CuGe2MnY (I-4m2), V(Mn)^0, 25-atom supercell by PBEsol+DMFT -> maximum PM-phase persistent d-shell moment 3.198 Bohr magnetons, max. instantaneous d moment 3.413 Bohr magnetons
CsF6FeGa (P312), Ga(i)^0, 27-atom supercell by PBEsol+DMFT -> maximum PM-phase persistent d-shell moment 3.940 Bohr magnetons, max. instantaneous d moment 3.950 Bohr magnetons